DFT results

compound	symmetry	system	theory	remark	result
γ-tellurium dioxide	P212121	-	r2SCAN+rVV10	-	pressure dependence of the mean index of refraction d⟨n⟩/dP 41.13 10⁻³ per GPa; highest photoelastic stress coefficient 23.93 per TPa; maximum M2 (longitudinal acoustic mode) 89 10⁻¹⁵ s³/kg; maximum Brillouin figure of merit n⁷p²/(ρv) 867.6 10⁻⁹ m² s/kg
HgSnS3	C2221	-	r2SCAN+rVV10	-	calculated energy band gap 1.41 eV
ScAg2	I4/mmm	-	DFT-r2SCAN	-	V/N 18.6 Å^3/atom
SnCN2	R-3m	-	DFT-r2SCAN	-	V/N 16.2 Å^3/atom
ZrNb6Zn	Pmmm	-	DFT-r2SCAN	-	E_f -0.01 eV per atom
HgZnSiTe4	I-4	-	r2SCAN+rVV10	without LO-TO splitting	highest-frequency Γ mode without LO–TO splitting 375 cm^-1
LuYRh2	Fm-3m	-	PBEsol+Gutzwiller	-	ratio of the Gutzwiller effective mass to the band mass 1.03; γ per f.u. (Gutzwiller) 4.5 mJ/(mol K²); single-axis root-mean-square local moment of the most magnetic atom in the Gutzwiller approximation 1.10 μ_B
Y3H4Cl2	P-3m1	wavelength: 633, thickness: 10	PBE, for the best-conducting or the mean polarisation	-	energy ħω_pl of the lowest plasma resonance (highest-conductivity or mean polarisation) 11.81 eV; photon energy at which the interband ε2 reaches 1 for the best-conducting or the mean polarization 0.61 eV